hydroxylated hexagonal-phase La2O3 (0001) (OH coverage = 10.0 nm⁻²), reaction OH* + EtSH → SEt* + H2O (surface group's replacement), 1.20 nm² cell | HSE06-D3(BJ)//r2SCAN+rVV10 (remark: not checked against measurements; the product isn't quite the equation's) | reaction energy (from the separated reactants to the separated products) -0.48 eV | reaction energy (from the separated reactants to the adsorbed products, before desorption) -1.06 eV | desorption energy of the gaseous product 0.58 eV
bare TiN(100), reaction Mo(MeCp)(CO)2(NO) → Mo(MeCp)(CO)2(NO)* (between the inhibitors; Mo(MeCp)(CO)2(NO) = dicarbonyl(methylcyclopentadienyl)(nitrosyl)molybdenum) at a full inhibitor layer of bis(dimethylamino)dimethylsilane (bound by SiMe2(NMe2)2 → SiC4H12N* + C2H6N*; 1.1 per nm²), 1.78 nm² cell | r2SCAN+rVV10 (remark: not checked against measurements) | reaction energy (from the separated reactants to the adsorbed products) -2.26 eV
(OH + H)/Si(100)-(2×1) (1 OH and 1 H per dimer, all OH on the same side of the row), reaction O-H* + MoO2Cl2 → O-MoOCl2(OH)*, 1.18 nm² cell | rev-vdW-DF2//r2SCAN+rVV10 (remark: not checked against measurements) | reaction energy (from the separated reactants to the adsorbed products) -0.82 eV
clean (0001) surface of ruthenium, reaction TaCl5 → TaCl4* + Cl*, 1.01 nm² cell | rev-vdW-DF2//r2SCAN+rVV10 (remark: not checked against measurements) | reaction energy (from the separated reactants to the adsorbed products, with the surface annealed) -4.12 eV
elementary step N(CH3)2* → CH3NCH2* + H* at the Al/Co-terminated (110) surface of CoAl | optB88-vdW//rev-vdW-DF2 (remark: not checked against measurements) | reaction energy (each species adsorbed separately) -0.68 eV
the reaction CH3CNCH3* → CH3NCCH2* + H* on Al-terminated RuAl(100) | RPBE//rev-vdW-DF2 (remark: not checked against measurements) | reaction energy (each species adsorbed separately) 0.36 eV
amorphous MoO3 with 4.1 OH/nm² (model of the native oxide on Mo), reaction Mo(cht)(CO)3 → Mo(cht)(CO)2* + CO (Mo(cht)(CO)3 = tricarbonyl(cycloheptatriene)molybdenum), 1.46 nm² cell | r2SCAN+rVV10 (remark: not checked against measurements; one patch of a glass that a learned potential made) | reaction energy (from the separated reactants to the separated products) -0.20 eV
MoHOF3* + H* -> MoOF3* + H2* on Mo (110) | RPBE//rev-vdW-DF2 (remark: this method puts whole depositions too far uphill) | reaction energy (each species adsorbed separately) 0.07 eV